compound  system  theory  remark  Ea (relative to the adsorbed state) [eV]  overall activation energy, largest rise from any state to a later one [eV]
hydroxylated α-cristobalite SiO2(101) with 4.9 single silanols per nm²  reaction O-Ru(EtCp)* + O3 → O-Ru(EtCpO3)* (oxidant's insertion; following O-H* + Ru(EtCp)(dmpd) → O-Ru(EtCp)* + Hdmpd; the grafted Ru is bonded to one O and one OH of the surface; dmpd = 2,4-dimethylpentadienyl), surface supercell of 1.63 nm²  r2SCAN+rVV10  not checked against measurements; a spin crossing wasn't calculated; its electronic state is in doubt; one determinant describes ozone poorly; the surface has already gained unpaired spins  0.77  0.77